Computed values

* WC-type zirconium monotelluride, (10-10) plane strained biaxially by +2.4%: LDA density of states within about 0.2 eV of the Fermi level 0.130 states/eV per atom, energy relative to the unstrained cell 15.72 meV/atom, mean in-plane stress, positive in tension 4.514 GPa
* FeIr4 [R-3m]: r2SCAN density of states within about 0.2 eV of the Fermi level 0.897 states/eV per atom, spin polarisation near the Fermi level -12.81 %, largest spin moment on one atom 3.065 μB
* SrLaIr [P3m1]: HSE06 density of states within about 0.2 eV of the Fermi level 0.418 states/eV per atom, shear modulus (Hill average) 9.94 GPa, Young's modulus (Hill average) 26.30 GPa, elastic constant C11 58.02 GPa, elastic constant C12 21.22 GPa, elastic constant C13 13.55 GPa
* Ta<sub>2</sub>NbIr [Fm-3m]: r2SCAN+SOC density of states within about 0.2 eV of the Fermi level 0.308 states/eV per atom, mean Fermi velocity 3.210 10⁵ m/s